Computed values

Within r²SCAN, monoclinic ordered Na₁.₅Li₀.₅NpS₃ (space group C2/m, #12) is found to have a computed band-gap energy of 1.13 eV.

rhombohedral LaHfAs₂ (space group R3̄m, #166) was studied in r²SCAN, where its NN Hf–As separation equals 2.76 Å and its NN La–As separation equals 3.02 Å.

Within r²SCAN, LaMgAu4Al2 (space group R-3m) is found to have a n(Al 3p) per atom summed over filled states of 2.6 and a normalized first moment of the occupied Al 3p projected density of states about EF of -3.58 eV.

Within r²SCAN, tetragonal SrMg₂RhZn (space group P4/mmm, #123) is found to have a 400–700 nm absorption cross section per volume of a sphere in water in the small-particle limit of 20 μm²/μm³ and a 700–1350 nm absorption cross section per volume of a sphere in water in the small-particle limit of 14 μm²/μm³.

monoclinic MgAu₂In (space group Pm, #6) was studied in r²SCAN, where its optical reflectivity R at 450 nm equals 73 %, its optical reflectivity R at 550 nm equals 74 %, its optical reflectivity R at 633 nm equals 72 % and its optical reflectivity R at 650 nm equals 72 %.

AgHg2AsO4 (space group Pbam) was studied in r2SCAN + SOC, where its valence-band spin splitting equals 0.00 meV, its valence-band spin-splitting constant equals 0.00 eV Å, its spin splitting ΔCB equals 0.00 meV and its spin-splitting parameter α of the conduction band equals 0.00 eV Å.

Within r2SCAN+U, V3Mo(PO4)6 (space group P1) is found to have a computed min. direct gap of 0.55 eV.

triclinic C₁₄H₁₁ClN₄O₂S (space group P1̄, #2) was studied in r2SCAN+rVV10, where its magnitude of the Cl quadrupole coupling constant equals 70.2 MHz and its highest-frequency Cl NQR line equals 35.2 MHz.

Within r2SCAN+rVV10, monoclinic In₂Te₃ (space group C2/m, #12) is found to have a N_5s(EF) of In in states/(eV·In atom) of 0.019, a N_5p(EF) of In in states/(eV·In atom) of 0.009, a N_5s(EF) of Te in states/(eV·Te atom) of 0.002 and a N_5p(EF) of Te in states/(eV·Te atom) of 0.21.

Within r²SCAN, orthorhombic La₆PdAg₅ (space group Cmmm, #65) is found to have a C11 of 77.4 GPa, a C12 of 44.0 GPa, a C13 of 46.8 GPa, a C22 of 82.0 GPa, a C23 of 47.0 GPa and a C33 of 78.4 GPa.

Within r²SCAN, cubic HfPdZnIn (space group F4̄3m, #216) is found to have an imaginary part of the interband dielectric function at 3 eV of 11 and an imaginary part of the interband dielectric function at 5 eV of 14.

Within r²SCAN, orthorhombic Ca₃Cu₄Zn₄ (space group Immm, #71) is found to have a L* (CIELAB colour) of 90, a redness (a*) of -1, a color parameter b* of 5 and a C*ab of 5.

MgIr5Ga4 (space group P4/mmm) was studied in r²SCAN, where its electronic density of states at the Fermi level N(EF) equals 0.15 per eV per atom.

tau-Zr₂Ni₂₁B₆ was studied in r²SCAN, where its unscreened Drude plasma energy equals 3.00 eV, its lowest bulk plasmon energy equals 18.09 eV, its plasmonic quality factor −ε1/ε2 at 633 nm equals 0.03, its absorptance averaged over the solar spectrum in the opaque limit equals 40 %, its visible light transmittance of a 10 nm film equals 23 % and its mean interband ε″ (800–2500 nm) equals 47.

monoclinic BaCoSbO₅ (space group C2/c, #15) was studied in r2SCAN+U, where its magnitude of the spin contribution to the cobalt magnetic moment in the presence of SOC equals 2.84 μB.

cubic ReBe₂₂ (space group Fd3̄m, #227) was studied in r²SCAN, where its N(EF) with SOC equals 0.15 per eV per atom.